formula; space group; theory; result
C24H36CoN2O8; No. 1; r2SCAN+rVV10; mh* along a 49 m0
Bi2MoSbO8; Cmmm; HSE06; max. abs. magnetic moment per Mo atom (within atomic spheres) 0.47 μ_B
MgPd14As; No. 38; r²SCAN; cell volume per atom 15.0 Å³/atom
Pt2Cu5Ga; No. 55; r²SCAN; "unscreened free-carrier plasma energy ħω_p 5.43 eV; minimum unscreened plasma energy over polarizations 5.16 eV; quasi-static Q_LSPR (−ε1/ε2) at 633 nm 0.69; absorptance averaged over the solar spectrum in the opaque limit 31 %; light transmittance τv of a 10 nm layer 28 %; hyperbolic spectral bandwidth Δ(ħω) 0.00 eV"
CsLiPaTe3; No. 11; r2SCAN+rVV10; "Vzz at the Cs nucleus -3.53 ×10²¹ V/m²; Cs quadrupolar asymmetry parameter ηQ 0.55; Cs NQCC (absolute value) 0.293 MHz; maximum cesium nuclear quadrupole resonance (NQR) frequency 0.061 MHz; Vzz at the Li nucleus -0.033 ×10²¹ V/m²; Li quadrupolar asymmetry parameter ηQ 0.97"
ScPt2Cu; No. 139; r²SCAN; "Cu NQCC (absolute value) 25.4 MHz; maximum copper nuclear quadrupole resonance (NQR) frequency 12.7 MHz"
BaY2Ni4Ga2; No. 12; r²SCAN; "ωp 2.97 eV; root mean square (RMS) electron velocity on the Fermi surface 2.96 ×10⁵ m/s; ρ·λ 19.6 ×10⁻¹⁶ Ω m²; smallest principal plasma frequency 2.17 eV; largest principal value of ωp 3.96 eV; ρ × λ (best axis) 12.3 ×10⁻¹⁶ Ω m²"
CaMnBi2; No. 129; r2SCAN+rVV10; "ε1 at 633 nm 3.5; absorptive part ε2 of the complex permittivity for 633 nm light 10"